Simulation summary

B2Fe2Ni (P4/mbm, #127), aluminum-for-iron substitution, on 1 of 16 sublattice sites; hybrid DFT (HSE06); density of states within about 0.4 eV of the Fermi level: 0.229 states/eV per atom; spin polarisation near the Fermi level: -28.48 %; net spin moment of the cell: 41.3 μB; largest spin moment on one atom: 2.725 μB
GaTiZnZr (I-4m2, #119), (100) face, t_film = 8.3 Å; HISS+SOC; calculated band gap: 0.0 eV
K2ScTlCl6 (R3), Ba substituting for K (site 1 of 2), 1 in 8; DSH; calculated widest gap near the Fermi level: 5.282 eV; net spin moment of the cell: 1 μB; largest spin moment on one atom: 0.228 μB
F8Ge2Zr (C2/m, #12), two-dimensional crystal, 2-layer-thick film; rVV10; cleavage energy: 0.3 J/m²
C6Ti5Zr (P4/mmm, #123), neutral missing titanium atom (site 2 of 3), supercell size: 48 atoms, reference: pure elements; DFT (r2SCAN); defect formation energy: 9.3 eV
Ag5Se4 (I4/m, #87), antimony-for-silver substitution (6-fold site), on 1 of 15 sublattice sites; optPBE-vdW (remark: doubtful: it includes the strain energy of another functional's geometry); substitution energy: -0.7 eV
AgMgRbTe2 (I-4m2, #119), (100) face, t_film = 6.7 Å; HISS+SOC; calculated band gap: 1.4 eV
ordered Ta0.5Nb0.5N (P-62m, #189), (10-10) face, t_film = 5.9 Å; PET-OMat-S (machine-learned potential); surface energy: 2.6 J/m²
zinc tantalate (ZnTa2O6) (Imm2, #44); r²SCAN+rVV10; calculated smallest direct gap: 3.483 eV [experiment: ZnTa2O6 (Pbcn): band gap = 4.36 eV]
S4Se4Sn3Ti (Pm, #6), neutral native sulfur interstitial, supercell size: 24 atoms, reference: pure elements; N12 (remark: doubtful: it includes the strain energy of another functional's geometry); defect formation energy: 0.5 eV
Co2RuTa (I4/mmm, #139), (100) face, t_film = 5.5 Å; HISS; calculated band gap: 0.0 eV
2H-gallium monophosphide, (11-20) face, t_film = 5.7 Å; HSE06@PBE; electron affinity: 4.3 eV [experiment: GaP (F-43m): electron affinity = 4 eV (300 K)]
Ca4InZn3 (I4/mmm, #139); PET-OMat-S (machine-learned potential); volume: 26 Å³ per atom
Ba4Bi2S (C2/m), (001) surface, 8.4 Å film; r²SCAN+SOC (remark: doubtful: it includes the strain energy of another functional's geometry); surface energy: 0.4 J/m²
B2 nickel monoaluminide (Pm-3m, #221), hafnium-for-aluminum substitution, 6.25% Hf-doped; r²SCAN+rVV10+SOC; density of states within about 0.4 eV of the Fermi level: 0.425 states/eV per atom
B3Fe7 (P6_3mc, #186), neutral interstitial carbon, 40-atom supercell, Fe-rich conditions; DFT (PBEsol); defect formation energy: 0.6 eV